First-principles data

Task: estimate the rev-vdW-DF2 result for W3VS5Se3 (No. 156) (+1% biaxial strain in the (0001) plane).
Answer: length of lattice vector a 3.249 Å, c 25.00 Å, density 7.264 g cm⁻³, average nearest-neighbour interatomic distance 2.450 Å, shortest V nearest-neighbour distance 2.346 Å and first-shell V bond distance (max.) 2.502 Å

Task: estimate the PBE result for HfNi12Ga3 (No. 123).
Answer: magnetization M 0.00 μ_B/atom